Computed values

Task: estimate the DFT (PBE) result for a (010) slab of CoNiGe₂ in #26 (5.9 Å thick film).
Answer: N(E) within ~0.2 eV of E_F 0.463 states/eV per atom

Task: estimate the r2SCAN meta-GGA result for a (10-10) slab of LaPtIn in #189 (6.6 Å thick film).
Answer: N(E) within ~0.2 eV of E_F 0.777 states/eV per atom

Task: estimate the PW91 result for the (001) surface of CdO in Fm-3m (20.9 Å film).
Answer: N(E) within ~0.2 eV of E_F 0.042 states/eV per atom

Q: What does DFT (PBEsol) give for a (010) slab of MgScGe₂ in #38 (4.0 Å thick film)?
A: The N(E) within ~0.2 eV of E_F is 0.778 states/eV per atom.

Q: What does DFT-LDA give for VGe2 in P6222?
A: The N(E) within ~0.2 eV of E_F is 0.648 states/eV per atom.

Q: What does r²SCAN+rVV10 give for a (100) slab of LaCuSb₂ in #129 (8.7 Å thick film)?
A: The N(E) within ~0.2 eV of E_F is 0.340 states/eV per atom.

Q: What does r2SCAN meta-GGA give for a (10-11) slab of Sn₄As₃ in #166 (10.6 Å thick film)?
A: The N(E) within ~0.2 eV of E_F is 0.355 states/eV per atom.

Q: What does DFT (PBE) give for a film, in (001) orientation, of HfC (hafnium carbide) (slab thickness of about 9 Å)?
A: The N(E) within ~0.2 eV of E_F is 0.153 states/eV per atom.

Task: estimate the DFT (PBEsol) result for a (010) slab of PdS₂ (palladium disulfide) in #61 (8.4 Å thick film).
Answer: N(E) within ~0.2 eV of E_F 0.206 states/eV per atom

Q: What does DFT (PBEsol) give for WMo₂ in #164?
A: The N(E) within ~0.2 eV of E_F is 0.555 states/eV per atom and the mean Fermi velocity ⟨v_F⟩ is 7.614 10⁵ m/s.

Q: What does r²SCAN+rVV10 give for a (110) slab of TiTaRu₂ in #123 (8.7 Å thick film)?
A: The N(E) within ~0.2 eV of E_F is 0.614 states/eV per atom.

Task: estimate the WC result for a (010) slab of Nb₂WMo in #65 (6.8 Å thick film).
Answer: N(E) within ~0.2 eV of E_F 1.073 states/eV per atom

Task: estimate the DFT (PBEsol) result for a (010) slab of W₃MoSi₈ in #65 (3.9 Å thick film).
Answer: N(E) within ~0.2 eV of E_F 1.089 states/eV per atom

Task: estimate the r2SCAN meta-GGA result for a (100) slab of D023 zirconium trialuminide in #139 (8.0 Å thick film).
Answer: N(E) within ~0.2 eV of E_F 0.498 states/eV per atom

Q: What does r2SCAN meta-GGA give for a (100) slab of D0a Cu₃Al (8.5 Å thick film)?
A: The N(E) within ~0.2 eV of E_F is 0.372 states/eV per atom.

Q: What does DFT (PBE) give for FeMoSi₂ in #4?
A: The N(E) within ~0.2 eV of E_F is 0.760 states/eV per atom, the near-E_F spin polarization is 0.20 % and the highest spin moment of any atom is 0.671 μB.